At the HSE06 on r2SCAN geometries level, an O atom (bonded to 2 In and 1 Ga; 2.55 Å from the defect) at an O vacancy holding one H (charge +1; as H on metal; the missing O was bonded to 2 In and 2 Ga; nearest metals Ga at 1.9 Å, In at 2.2 Å, Ga at 2.6 Å, In at 2.8 Å and In at 3.5 Å) in a-InGaZnO4 cooled at a rate of 270 × 10¹² K/s (remark: such values missed their lab check; a learned potential made the glass) shows a ¹⁷O quadrupole coupling constant (C_Q) of 4.95 MHz.